DFT results

formula  symmetry  case  method  remark  result
zirconium germanate (ZrGeO4)  C2/m  at the lattice parameters of TiGeO4  DD-r²SCANH  -  calculated min. direct gap 6.971 eV
Ga7As4Sb3  R3m  -  r2SCAN  without LO-TO splitting  ω_max(Γ) 263 cm-1